Calculated properties

Within GGA-PBE, MgZn2O3 [Cm] (+0.8% uniaxial strain along [100]) is found to have a longest Mg–neighbour distance in the first coordination sphere of 1.999 angstrom and an avg. transverse strain ε_T of -0.264 %.

wadsleyite (Mg2SiO4) [Imma] (-1% uniaxial strain along [001]) was studied in GGA-PBEsol, where its longest Mg–neighbour distance in the first coordination sphere equals 2.126 angstrom and its avg. transverse strain ε_T equals 0.235 %.

orthorhombic MgSiN2 ((001)-plane biaxial strain: +1.6%) was studied in GGA-PBE, where its longest Mg–neighbour distance in the first coordination sphere equals 2.159 angstrom and its ε_zz (z normal to the (001) plane) equals -0.907 %.

Mg3MnO4 [C2/m] (-1.5% uniaxial strain along [001]) was studied in GGA-PBEsol, where its longest Mg–neighbour distance in the first coordination sphere equals 2.130 angstrom and its avg. transverse strain ε_T equals 0.356 %.